bare AlN (101̄0) substrate, O atom (in C2H3O2; bonded to C, and to Al of the surface; one of 2 alike) of reacted acetic acid (split into C2H3O2 (on Al) and H (on N)), adsorption density 1.08 nm⁻² by r²SCAN on r²SCAN+rVV10 geometries (remark: other products may be lower) => atoms-in-molecules (AIM) charge on O in the ground state -1.34 e, atoms-in-molecules (AIM) charge on O with the core vacancy present and its charge counted -0.78 e, Bader electrons gained by the adsorbate upon core-hole creation (overestimates the charge transfer) 0.15, peak-to-peak variation of the initial-state oxygen 1s shift among like atoms 0.05 eV
Co(tmeda)Cl2 adsorbed on Si-terminated CoSi2(111), tmeda: tetramethylethylenediamine by r²SCAN+rVV10//rev-vdW-DF2 (remark: the same calculation in rev-vdW-DF2 missed its lab check on binding energies; some starts fell apart, so it may be short-lived) => ΔG of adsorption at 200 °C and a pressure of 10 Pa, harmonic adsorbate model -0.50 eV, ΔG of adsorption at 300 °C and a pressure of 10 Pa, harmonic adsorbate model -0.22 eV, ΔG of adsorption at 400 °C and a pressure of 10 Pa, harmonic adsorbate model 0.06 eV